Simulation summary

At the GGA-PBE level, U₂CN (I4₁/amd, No. 141) shows a magnetic moment per atom of 0.00 μB per atom.
At the r²SCAN level, Cs₂Cr₃NpO₁₂ (R3, No. 146) shows a cell volume per atom of 16.7 A^3/atom.